Calculated properties

When ErAuSn(110) grown on AlGaAs$_{2}$(112) [zincblende (110)] is calculated with r²SCAN+rVV10, the work per unit area to separate the interface into two free surfaces is 1.48 J m⁻², the shortest distance across the interface is 2.57 Å and the interface dipole barrier is -0.48 eV.
When a CuPd(110) coating on CoSi$_{2}$(110) is calculated with r²SCAN+rVV10 (remark: this method failed its lab check), the reversible work per unit area to separate the interface into two free surfaces is 3.94 J m⁻², the work of adhesion (capped at twice the metal surface energy) is 3.90 J m⁻² and the contact angle θ is 0 degrees.
When cubic GaN(100) grown on Bi$_{12}$GeO$_{20}$(100) is calculated with r²SCAN+rVV10, the work per unit area to separate the interface into two free surfaces is 2.90 J m⁻², the shortest distance across the interface is 1.84 Å and the interface dipole barrier is 3.98 eV.
When FePt(101) grown on LuRh$_{2}$(111) is calculated with r²SCAN+rVV10, the work per unit area to separate the interface into two free surfaces is 3.95 J m⁻², the shortest distance across the interface is 2.60 Å and the contact potential difference V$_{CPD}$ is -0.43 eV.
When CoSi(111) grown on hexagonal MoTe$_{2}$(0001) is calculated with r²SCAN+rVV10 (remark: this method failed a lab check: work of separation), the work per unit area to separate the interface into two free surfaces is 1.89 J m⁻².
We ran r²SCAN+rVV10 on YF$_{3}$(010) grown on ZnSnSb$_{2}$(110) and found that its work per unit area to separate the interface into two free surfaces is 0.31 J m⁻², its shortest distance across the interface is 2.53 Å and its interface dipole barrier is 0.01 eV.
When R3c LiTaO3(11-20) on P41212 MgAs4(103) is calculated with r²SCAN+rVV10, the work per unit area to separate the interface into two free surfaces is 0.81 J m⁻², the shortest distance across the interface is 1.84 Å and the interface dipole barrier is -1.05 eV.
We ran r²SCAN+rVV10 on I41/amd YSi2(103) on Pnma Sn2S3(001) (remark: this method failed a lab check: work of separation) and found that its work per unit area to separate the interface into two free surfaces is 0.70 J m⁻².
When P21/c As2S3(010) on P213 RuSi(110) is calculated with r²SCAN+rVV10, the work per unit area to separate the interface into two free surfaces is 1.24 J m⁻², the shortest distance across the interface is 2.07 Å and the interface dipole barrier is -0.13 eV.
We ran r²SCAN+rVV10 on Co$_{2}$AlSi$_{2}$(01-11) grown on Na$_{2}$PtO$_{2}$(001) (remark: this method failed a lab check: work of separation) and found that its work per unit area to separate the interface into two free surfaces is 0.83 J m⁻².
We ran r²SCAN+rVV10 on Fm-3m Al(111) on R-3m MgAl2Se4(0001) (remark: this method failed a lab check: work of separation) and found that its work per unit area to separate the interface into two free surfaces is 0.27 J m⁻².
We ran r²SCAN+rVV10 on In(110) grown on Cu$_{6}$Sn$_{5}$(110) and found that its work per unit area to separate the interface into two free surfaces is 1.57 J m⁻², its shortest distance across the interface is 2.59 Å and its contact potential difference V$_{CPD}$ is -0.29 eV.